Mg3Hg5Se2Te6 (space group Cm), on the lattice of Mg3Cd5Se2Te6 / LDA / ⟨dNN⟩ 2.710 angstrom / average distance from the Hg site to its 4 nearest neighbors 2.733 angstrom